First-principles data

crystal, space group, observed, theory, D_calc [g/cm³], energy relative to competing phases [meV/atom], cohesive energy of the solid [eV atom⁻¹]
CsAuO, "Cmcm, no. 63", "CsAuO (tetragonal, KAgO type, I-4): density 7.26 g/cm³ (directly measured density)", r2SCAN+rVV10, 6.58, 56, 3.38
CaZn2Si2O7·H2O, Aea2, "CaZn2Si2O7(H2O) (junitoite, Ama2): density 3.5 g/cm³ (single crystal)", r2SCAN+rVV10, 3.57, 1, 5.24